DFT results

Crystal, Space group, System, Theory, Remark, Bader charge of the Pt atom (defect charge +1) [e], Bader charge of the Pt atom (defect charge -1) [e]
ordered In0.75Al0.25As, No. 215, "Pt incorporated on the In sublattice (Pt(In)), an ordered alloy", r²SCAN+rVV10, this charge state isn't settled, -0.32, -0.38